Simulation summary

Within r2SCAN meta-GGA, C at an interstitial site in zirconium diboride (space group P6/mmm) (most stable site, C next to 2 B) is found to have a vibrational energy ħω of C in the fixed host (lowest of three modes) of 59 meV, a vibrational energy ħω of C in the fixed host (middle of three modes) of 64 meV and a vibrational energy ħω of C in the fixed host (highest of three modes) of 177 meV.
Within r2SCAN meta-GGA, the bound C–vacancy pair, with the vacancy on the N site, in AlTi₂N (space group P6₃/mmc) (C next to 6 Ti) is found to have a vibrational energy ħω of C in the fixed host (lowest of three modes) of 71 meV, a vibrational energy ħω of C in the fixed host (middle of three modes) of 83 meV and a vibrational energy ħω of C in the fixed host (highest of three modes) of 83 meV.